First-principles data

Formula & Space group & Case & Method & E − E(Fmm2) [meV/atom] \\
\hline
TaS2 & Fmm2 & initial space group Cmm2 & RPA@r2SCAN & 0.78 \\